First-principles data

formula  system  method  remark  result
P63mc phase of GaN incorporating 2.7×10²¹ Zn atoms per cm³ in place of 6.25% of its Ga atoms  periodic dopants in the neutral charge state, lattice vectors of the r2SCAN-relaxed undoped host, spin-orbit effects omitted  LAK on r2SCAN geometries  not checked against measurements  VBM position above EF in the charged, jellium-compensated undoped cell with the same hole count 0.264 eV
Al-substituted 3C-SiC (F-43m, 0.926% of the Si sublattice, dopant concentration 4.5×10²⁰ cm⁻³)  periodic dopants in the neutral charge state, lattice vectors of the r2SCAN-relaxed undoped host, spin-orbit effects omitted  r²SCAN  not checked against measurements  VBM position above EF in the charged, jellium-compensated undoped cell with the same hole count 0.066 eV
0.463 at.% Al-substituted Ge (Fd-3m, impurity density 2.0×10²⁰ cm⁻³)  periodic neutral impurities, r2SCAN lattice of the undoped host, spin-orbit coupling neglected, conduction band minimum taken at the L point  LAK on r2SCAN geometries  not checked against measurements  E_VBM − EF 0.148 eV; depth of EF below the CB edge 0.895 eV
F-43m SiGe containing 8.7×10²⁰ cm⁻³ of Al_Si defects (3.7% of Si sites)  chemically ordered alloy, periodic neutral impurities, r2SCAN lattice of the undoped host, spin-orbit coupling neglected  TASK on r2SCAN geometries  not checked against measurements  E_VBM − EF (pristine host, rigid bands, equal hole concentration) 0.364 eV; g(EF) of the undoped host in the rigid-band model at equal hole concentration 3.9e+21 per eV per cm³
F-43m InP containing 6.1×10²⁰ cm⁻³ of Ge_P defects (3.12% of P sites)  non-SOC calculation, ordered array of charge-neutral dopants, undoped r2SCAN+rVV10 cell parameters  TASK on r2SCAN geometries  not checked against measurements  E_VBM − EF 0.151 eV; depth of EF below the CB edge 1.857 eV
F-43m GaAs containing 6.9×10²⁰ cm⁻³ of Cd_Ga defects (3.12% of Ga sites)  periodic dopants in the neutral charge state, lattice vectors of the r2SCAN-relaxed undoped host, spin-orbit effects omitted  r²SCAN  not checked against measurements  E_VBM − EF (pristine host, rigid bands, equal hole concentration) 0.225 eV; g(EF) of the undoped host in the rigid-band model at equal hole concentration 4.7e+21 per eV per cm³
Si3Ge (P-4m2) containing 1.5×10²¹ Ga atoms/cm³ in place of 4.17% of the Si atoms  ordered alloy, periodic array of neutral dopants, site beside 2 Si and 2 Ge, at the undoped r2SCAN lattice, site symmetry mm2, no spin-orbit coupling  LAK on r2SCAN geometries  not checked against measurements; another form is close in energy, and other methods may prefer it  E_VBM − EF 0.390 eV; depth of EF below the CB edge 1.211 eV
F-43m SiGe containing 8.7×10²⁰ cm⁻³ of B_Ge defects (3.7% of Ge sites)  chemically ordered alloy, periodic neutral impurities, r2SCAN lattice of the undoped host, spin-orbit coupling neglected  r²SCAN  not checked against measurements  E_VBM − EF 0.322 eV; depth of EF below the CB edge 1.071 eV
1.56 at.% Ga-substituted Si (Fd-3m, impurity density 7.7×10²⁰ cm⁻³)  periodic dopants in the neutral charge state, lattice vectors of the r2SCAN-relaxed undoped host, spin-orbit effects omitted  TASK on r2SCAN geometries  not checked against measurements  E_VBM − EF 0.278 eV; depth of EF below the CB edge 1.227 eV
InP (F-43m) with Mg on 3.12% of the In sites (6.1×10²⁰ cm⁻³)  periodic array of neutral dopants, at the undoped r2SCAN+rVV10 lattice, no spin-orbit coupling  HSE06 on r2SCAN geometries  not checked against measurements  E_VBM − EF 0.178 eV; depth of EF below the CB edge 1.601 eV
F-43m InAs containing 5.6×10²⁰ cm⁻³ of Zn_In defects (3.12% of In sites)  non-SOC calculation, ordered array of charge-neutral dopants, undoped r2SCAN+rVV10 cell parameters  TASK on r2SCAN geometries  not checked against measurements  VBM position above EF in the charged, jellium-compensated undoped cell with the same hole count 0.187 eV
F-43m SiGe containing 3.7×10²⁰ cm⁻³ of B_Si defects (1.56% of Si sites)  chemically ordered alloy, periodic neutral impurities, r2SCAN lattice of the undoped host, spin-orbit coupling neglected  r²SCAN  not checked against measurements  E_VBM − EF (pristine host, rigid bands, equal hole concentration) 0.190 eV; g(EF) of the undoped host in the rigid-band model at equal hole concentration 3e+21 per eV per cm³